DFT results

When Rb2PtSe2 (Immm) is calculated with PET-MAD-S 1.6 (machine-learned potential), the volume is 30 Å³ per atom. When YCu2Al3 (P6/mmm) is calculated with r2SCAN, the lowest optical phonon at the zone centre (negative if imaginary) is 129.5 cm⁻¹. We ran HSE06 on intermetallic PdAuIn2 (P-3m1) (-1.5% biaxial strain parallel to (0001)) and found that its density of states within about 0.2 eV of the Fermi level is 0.407 states/eV per atom, its mean Fermi velocity is 9.459 10⁵ m/s, its energy relative to the unstrained cell is 4.063 meV/atom and its mean in-plane stress, positive in tension is -1.368 GPa. When AgZnAsO4 (I-4) is calculated with MACE-MPA-0 (machine-learned potential), the formation energy is -1.2 eV per atom.